Computed values

Formula  System  Functional  Remark  Maximum Gibbs energy rise from the reactants or any minimum to a later transition state at 25 °C [kJ/mol]  lg(k/s⁻¹) per bond from Eyring theory at 25 °C and c(preassociated etchant) = 1 mol/L
aqueous cleavage of the Si-H bond of SiH-H on an edge of a ten-atom cage cut from silicon and capped with H, as on a (100) face (a cluster model of silicon) by HF with H3O⁺  direct mechanism with no adduct intermediate, 3 additional explicit waters, preformed etchant complex at 1 mol/L  r2SCAN-D4/SMD//B3LYP-D4  this method missed its lab check  91.7  -3.3